With r2SCAN, we obtain for a Ga atom (bonded to 4 O; 3.17 Å from the defect) at an O vacancy holding two H (charge 0; as two H on metals; the missing O was bonded to 1 In, 1 Ga and 2 Zn; nearest metals Ga at 1.9 Å, Zn at 2.2 Å, In at 2.4 Å, Zn at 2.5 Å and Ga at 3.5 Å) in amorphous InGaZnO₄ cooled from the melt at 3 K/ps (remark: such values missed their lab check; a learned potential made the glass) a quadrupole coupling C_Q of ⁷¹Ga of 13.3 MHz and a field-gradient asymmetry η of 0.24.
With r2SCAN, we obtain for Ir (Fm-3m) (in shear on (001) along [110], other stresses relaxed) (remark: past the first instability in r2SCAN) a stiffness of the softest long-wavelength acoustic wave (at 10.5% shear strain) of 113.3 GPa and a stiffness of the softest long-wavelength acoustic wave (at 17.5% shear strain) of 7.1 GPa.
Calculations on the reaction Sc(N(CH3)2)2* → Sc(N(CH3)2)* + N(CH3)2* on Al/Sc-terminated Al3Sc(111) with r²SCAN+rVV10//rev-vdW-DF2 (remark: this method puts whole depositions too far uphill) yield a reaction energy (each species adsorbed separately) of 0.65 eV.
With transition-state theory on optB88-vdW//r²SCAN+rVV10, we obtain for the reaction [C2H3O2]* + HfCl4 → Cl* + [C2H3O2]HfCl3* at a full inhibitor layer of acetic acid (bound by AcOH + OH* → C2H3O2* + H2O; 4.1 per nm²), less one molecule per cell, on amorphous TiO2 with 4.1 OH per nm² (1.46 nm² cell, gas at 10 Pa) (remark: not checked against measurements; one patch of a glass that a learned potential made; the product can fall back, so it assumes a further step that takes 1 s; with estimated vibrations) a log10 of the net rate per site in s⁻¹, ignoring competing reactions (150 °C) of 2.6, a log10 of the net rate per site in s⁻¹, ignoring competing reactions (250 °C) of 0.8 and a log10 of the net rate per site in s⁻¹, ignoring competing reactions (350 °C) of -1.4.
With r²SCAN + T-matrix and Boltzmann transport, we obtain for the C_N defect in boron nitride (F-43m, No. 216) (charge state -1, free-carrier scattering neglected, defect concentration 1 × 10²⁰ cm⁻³, T = 300 K, RTA) (remark: this method missed its lab check on dopants that give free carriers; the defect's scattering is probably a little low) a phonon frequency (below which 50% of the heat is carried) of 11 THz and a phonon mean free path (below which 50% of the heat is carried) of 280 nm.
With B3LYP-D4/C-PCM, we obtain for the third intermediate in the aqueous cleavage of the Si-Si bond of SiH2F-SiH3 (a cluster model of silicon) by F⁻ (3 further explicit waters, etchant at 1 mol/L, associative path; at this point: with the bond broken and a new group on the center) a Si-Si distance (bond to the leaving group) of 5.689 Å, a Si-O distance (new bond) of 1.942 Å and an angle between the new bond and the bond to the leaving group of 41 degrees.
With rev-vdW-DF2, we obtain for an ordered monolayer of the phosphonic acid C11H25O4P (R-PO(OH)2 → RPO3H* + ½ H2, R = 11-hydroxyundecyl) on bare (0001)-oriented cobalt surface (1-molecule cell, 3.81 molecules/nm²) (remark: not checked against measurements; uncertain by about 0.2 μB) a change in the ferromagnetic slab's spin moment on coating of 0.1 μB per molecule.
Calculations on an O atom (bonded to 3 In and 1 Zn; 2.39 Å from the defect) at an O vacancy (charge +2; the missing O was bonded to 3 In and 1 Zn; nearest metals In at 2.2 Å, In at 2.6 Å, Zn at 2.7 Å, In at 2.7 Å and In at 3.3 Å) in amorphous In-Ga-Zn-O (In:Ga:Zn = 2:1:1) with r2SCAN (remark: such values missed their lab check; a learned potential made the glass; includes a lasting rearrangement of the glass) yield a quadrupole coupling C_Q of ¹⁷O of -3.67 MHz and a field-gradient asymmetry η of 0.28.